ordered Cd0.5Hg0.5S0.5Te0.5 in Pmm2, orthorhombic, +1% (001) biaxial strain, out-of-plane dimension fixed
functional: WC
theoretical energy band gap: 0.00 eV

O1 Pt2 Te1, sheet
functional: HSE06
theoretical energy band gap: 0.00 eV

Ba1 Cd1 F1 P1 in P4/nmm, tetragonal
functional: GW (G0W0 from PBEsol)
theoretical energy band gap: 1.86 eV

Cl2 O1 Sr2 in Cmmm, orthorhombic, using the Sr2OBr2 cell parameters
functional: PBEsol
theoretical energy band gap: 3.29 eV